Calculated properties

| crystal | system | method | remark | result |
|---|---|---|---|---|
| gaseous SnH2(AsH3) | name: (arsine)dihydridotin | B2GP-PLYP-D3(BJ)//ωB97X-D3(BJ) | not checked against measurements | vertical IP 8.04 eV; AIE 7.48 eV; AEA 0.69 eV; vertical detachment energy (VDE) of the anion 1.12 eV |
| gaseous ZrPhCl3 | name: trichloro(phenyl)zirconium | r²SCAN-D4//ωB97X-D3(BJ) | not checked against measurements | vertical IP 9.31 eV; AIE 8.65 eV; EA_v 1.11 eV; AEA 1.39 eV; vertical detachment energy (VDE) of the anion 1.78 eV |
| gaseous ZrCl3(NC4H8) | name: trichloro(pyrrolidino)zirconium | r²SCAN-D4//ωB97X-D3(BJ) | not checked against measurements | vertical IP 8.77 eV; AIE 8.00 eV; EA_v 0.37 eV; AEA 0.98 eV; vertical detachment energy (VDE) of the anion 1.52 eV |
| gaseous BF3 | name: boron trifluoride | PBE0-D3(BJ)//ωB97X-D3(BJ) | - | vertical IP 15.25 eV; AIE 15.07 eV |
| gaseous TeO(OH)2 | name: dihydroxooxotellurium | CCSD(T)//ωB97X-D3(BJ) | not checked against measurements | vertical IP 10.59 eV; AIE 10.14 eV; AEA 1.08 eV; vertical detachment energy (VDE) of the anion 2.65 eV |
| gaseous CuCl(C2Me2) | name: (2-butyne)chlorocopper | r²SCAN-D4//ωB97X-D3(BJ) | not checked against measurements; the double hybrid and the other functionals disagree | vertical IP 8.53 eV; AIE 8.50 eV |
| gaseous AlO(OH) | name: hydroxooxoaluminium | B2GP-PLYP-D3(BJ)//ωB97X-D3(BJ) | not checked against measurements | vertical IP 10.04 eV; AIE 9.75 eV; EA_v 0.72 eV; AEA 1.18 eV; vertical detachment energy (VDE) of the anion 2.00 eV |
| gaseous Mn(CO) | name: carbonylmanganese | CCSD(T)//ωB97X-D3(BJ) | not checked against measurements | vertical IP 7.38 eV; AEA 0.13 eV |
| gaseous Ti(NH2) | name: amidotitanium | ωB97M-V//ωB97X-D3(BJ) | not checked against measurements | vertical IP 6.18 eV; AIE 6.16 eV; EA_v 0.68 eV; AEA 0.73 eV; vertical detachment energy (VDE) of the anion 0.73 eV |
| gaseous Mo(CO)(NH3) | name: ammine(carbonyl)molybdenum | ωB97M-V//ωB97X-D3(BJ) | not checked against measurements | vertical IP 5.59 eV; AIE 5.25 eV |
| gaseous In(OAc)3 | name: tris(acetato)indium | B2GP-PLYP-D3(BJ)//ωB97X-D3(BJ) | not checked against measurements | vertical IP 10.83 eV; IP_ad (cation rearranges during geometry optimization) 9.68 eV; AEA 0.90 eV; vertical detachment energy (VDE) of the anion 3.01 eV |
| gaseous OCH3 | name: methoxy radical | r²SCAN-D4//ωB97X-D3(BJ) | not checked against measurements | vertical IP 10.58 eV; IP_ad (cation rearranges during geometry optimization) 7.44 eV; EA_v 1.17 eV; vertical detachment energy (VDE) of the anion 1.50 eV |
| gaseous Ir(C5Me5)(CO)2 | name: dicarbonyl(pentamethylcyclopentadienyl)iridium | B2GP-PLYP-D3(BJ)//ωB97X-D3(BJ) | not checked against measurements | vertical IP 6.92 eV; AIE 6.77 eV |
| gaseous InCl(OMe) | name: chloro(methoxo)indium | PBE0-D3(BJ)//ωB97X-D3(BJ) | not checked against measurements | vertical IP 8.66 eV; AIE 7.80 eV; EA_v 2.25 eV; AEA 2.86 eV; vertical detachment energy (VDE) of the anion 3.24 eV |
| gaseous Ga(OiPr)2 | name: diisopropoxogallium | ωB97M-V//ωB97X-D3(BJ) | not checked against measurements | vertical IP 7.86 eV; AIE 6.80 eV; EA_v 1.49 eV; AEA 2.36 eV; vertical detachment energy (VDE) of the anion 2.85 eV |
| gaseous ZnEtBr | name: bromo(ethyl)zinc | CCSD(T)//ωB97X-D3(BJ) | - | vertical IP 10.03 eV |
| gaseous Hf(NEtMe)3 | name: tris(ethylmethylamido)hafnium | ωB97M-V//ωB97X-D3(BJ) | not checked against measurements | vertical IP 5.30 eV; IP_ad (cation rearranges during geometry optimization) 4.81 eV |
| gaseous BF2(NH2) | name: aminodifluoroborane | ωB97M-V//ωB97X-D3(BJ) | - | vertical IP 11.49 eV |
| gaseous CoCl2(OH) | name: dichloro(hydroxo)cobalt | PBE0-D3(BJ)//ωB97X-D3(BJ) | not checked against measurements | vertical IP 10.80 eV; IP_ad (cation rearranges during geometry optimization) 10.60 eV; EA_v 3.35 eV; AEA 3.67 eV |
| gaseous RhCl2Br | name: bromodichlororhodium | PBE0-D3(BJ)//ωB97X-D3(BJ) | not checked against measurements; a ground state's spin is unsure | vertical IP 9.70 eV; AIE 9.51 eV; EA_v 3.02 eV; AEA 4.11 eV |
| gaseous GeH(NH2) | name: amidohydridogermanium | ωB97M-V//ωB97X-D3(BJ) | not checked against measurements | vertical IP 9.08 eV; AIE 8.71 eV; AEA 0.10 eV; vertical detachment energy (VDE) of the anion 0.35 eV |
| gaseous Cu(OH)2 | name: dihydroxocopper | ωB97M-V//ωB97X-D3(BJ) | not checked against measurements; spin-contaminated | vertical IP 10.53 eV |
| gaseous SiCl2(OtBu) | name: (tert-butoxo)dichlorosilicon | B2GP-PLYP-D3(BJ)//ωB97X-D3(BJ) | not checked against measurements | vertical IP 8.27 eV; AIE 6.88 eV; EA_v 1.22 eV; AEA 2.35 eV; vertical detachment energy (VDE) of the anion 3.32 eV |
| gaseous TiCl(NH2)3 | name: triamidochlorotitanium | r²SCAN-D4//ωB97X-D3(BJ) | not checked against measurements | vertical IP 9.10 eV; AIE 8.37 eV; EA_v -0.04 eV; AEA 0.47 eV; vertical detachment energy (VDE) of the anion 0.99 eV |
| gaseous GaH3(SMe2) | name: (dimethyl sulfide)trihydridogallium | ωB97M-V//ωB97X-D3(BJ) | not checked against measurements | vertical IP 9.86 eV |
| gaseous Co(SiH3)(CO)2 | name: dicarbonyl(silyl)cobalt | r²SCAN-D4//ωB97X-D3(BJ) | not checked against measurements; a ground state's spin is unsure | vertical IP 8.35 eV; IP_ad (cation rearranges during geometry optimization) 7.13 eV; EA_v 1.59 eV; AEA 2.26 eV |
| gaseous La(NH2)2 | name: diamidolanthanum | B2GP-PLYP-D3(BJ)//ωB97X-D3(BJ) | not checked against measurements | vertical IP 4.99 eV; AIE 4.89 eV; EA_v 0.61 eV; AEA 0.64 eV; vertical detachment energy (VDE) of the anion 0.65 eV |
| gaseous NHF2 | name: difluoroamine | CCSD(T)//ωB97X-D3(BJ) | - | vertical IP 12.31 eV |
| gaseous ZrCl2(NMe2)2 | name: dichlorobis(dimethylamido)zirconium | PBE0-D3(BJ)//ωB97X-D3(BJ) | not checked against measurements | vertical IP 8.38 eV; AIE 7.63 eV; AEA 0.54 eV; vertical detachment energy (VDE) of the anion 1.13 eV |
| gaseous Mo(NH3) | name: amminemolybdenum | CCSD(T)//ωB97X-D3(BJ) | not checked against measurements; a ground state's spin is unsure | vertical IP 5.61 eV; AIE 5.40 eV; EA_v 0.42 eV |
| gaseous SiH(OEt)2 | name: diethoxohydridosilicon | PBE0-D3(BJ)//ωB97X-D3(BJ) | not checked against measurements | vertical IP 7.56 eV; AIE 6.24 eV; EA_v 0.32 eV; AEA 1.20 eV; vertical detachment energy (VDE) of the anion 1.92 eV |
| gaseous Ge(allyl)Cl3 | name: (allyl)trichlorogermane | B2GP-PLYP-D3(BJ)//ωB97X-D3(BJ) | not checked against measurements | vertical IP 9.88 eV; AIE 9.27 eV; AEA 1.30 eV; vertical detachment energy (VDE) of the anion 3.12 eV |